r2SCAN+rVV10 gives Pt3SnBi2 (space group Cmcm) a magnetic moment per atom of 0.00 μB/atom.
r2SCAN gives Ti3AlC2 (space group P63/mmc) a magnetic moment per atom of 0.00 μB/atom.
r2SCAN predicts that TiBaTeO$_{6}$ (space group P$\bar{3}$1c) has a magnetic moment per atom of 0.00 μB/atom.
r2SCAN gives Sn$_{23}$Rh$_{36}$Zr (space group R3) a magnetic moment per atom of 0.00 μB/atom.
r2SCAN+rVV10 gives SnZn$_{3}$K$_{2}$P$_{4}$ (space group Cm) a magnetic moment per atom of 0.00 μB/atom.
r2SCAN+rVV10 predicts that AuAgTeSe$_{3}$ (space group P2$_{1}$/m) has a magnetic moment per atom of 0.00 μB/atom.
r2SCAN gives Ga$_{2}$Ni$_{2}$Sr (space group I4/mmm) a magnetic moment per atom of 0.00 μB/atom.
r2SCAN predicts that InMo6S8 (space group R-3) has a magnetic moment per atom of 0.00 μB/atom.